Calculations on Ni4Zn3Al in I4/mmm (at 2.5 GPa) with DFT-PBEsol (remark: without LO-TO splitting) yield an ω<sub>max</sub>(Γ) of 343 cm^-1. With DFT (r2SCAN), we obtain for Cs4ZnP2 in R-3m ((0001)-plane biaxial strain: +1.6%, cell clamped out of plane) a strain energy per atom of 2.298 meV/atom and a mean biaxial stress (tension positive) of 0.514 GPa. Calculations on NiPdGe in P4/nmm, No. 129 (+0.5% [001] uniaxial strain) with DFT (r2SCAN) yield an avg. transverse strain ε<sub>T</sub> of -0.176 %. With DFT-PBEsol, we obtain for Ru<sub>2</sub>LaB<sub>2</sub> in I4/mmm, No. 139 a density of electronic states g(E) within roughly 0.2 eV on either side of the Fermi level of 0.566 states/eV per atom, a direction-averaged ω<sub>p</sub> of 3.702 eV, a bare in-plane plasma frequency ω<sub>p</sub>,ab of 4.165 eV, a Drude plasma frequency for light polarized along c of 2.531 eV, a (ρλ)_avg over directions of 14.45 10⁻¹⁶ Ω m² and an in-plane ρλ product of 11.46 10⁻¹⁶ Ω m².